Computed values

Hf2TiN3 (I4/mmm, no. 139), temperature: 3500, phases: both; DFT (r2SCAN) (remark: with its light atoms made heavier); mean diffusion coefficient of the melt's atoms at 3500 K, by ab initio dynamics 5.9 10⁻⁵ cm²/s